When K₂Te₅ (No. 12) is calculated with r²SCAN, the formation energy per atom is -0.63 eV per atom.
We ran r²SCAN+rVV10 on TaW₃S₈ (No. 187) and found that its formation energy per atom is -1.03 eV per atom.
When WNi₄Ag₃ (No. 139) is calculated with PET-OMat-S (machine-learned potential), the formation energy per atom is 0.25 eV per atom.
We ran PET-OMat-S (machine-learned potential) on Mo4IrRhCo2 (P4/mmm) and found that its formation energy per atom is -0.09 eV per atom.
When LiCoC4O4 (I-4m2) is calculated with r²SCAN, the formation energy per atom is -0.80 eV per atom.
When Nb₄W₂Si₃Ge (No. 71) is calculated with HSE06 (remark: doubtful: it includes the strain energy of another functional's geometry), the formation energy per atom is -0.51 eV per atom.
We ran r²SCAN on NaLi₂AcBi₂ (No. 164) and found that its formation energy per atom is -0.88 eV per atom.
We ran PBEsol on FeCo3Cd4 (P4/mmm) and found that its formation energy per atom is 0.40 eV per atom.